First-principles data

Zr2Fe (I4/mcm), (101) surface, 10.4 Å film; DFT (LDA); work function: 3.97 eV
(001) monoclinic W3Ge2Si4 surface (C2/m), 13.5 Å film; DFT-PBE; work function: 4.12 eV
Co2CrSi (Fm-3m), (110) surface, 4.0 Å film; BLYP; work function: 3.98 eV
SrAu2As2 (P4/nmm), (100) surface, 4.5 Å film; revPBE+D3(BJ); work function: 3.75 eV
(11-20) trigonal MnFeNi surface (P3m1), 6.1 Å film; DFT-PBE (remark: doubtful); work function: 4.45 eV
MnCo2 (P-3m1), (0001) surface, 11.9 Å film; MS2 (remark: doubtful); work function: 4.75 eV
(110) cubic ThPdSn surface (F-43m), 7.1 Å film; DFT-r2SCAN; work function: 3.54 eV
(010) orthorhombic FeNiB2 surface (Pmn21), 10.2 Å film; DFT-PBEsol; work function: 4.55 eV